With rev-vdW-DF2, we obtain for As_Ir in Ir(100) (site depth 1.8 Å) (remark: this method missed its lab check on pure metals; the real surface reconstructs, unlike this one; metastable, as a structure with a displaced host atom lies lower) a substitution energy (As taken from gaseous AsH3 minus 3/2 H2, Ir returned to solid Ir) of 0.58 eV and a segregation energy (from the like site 3.8 Å deep, negative if this site is favored) of -0.16 eV.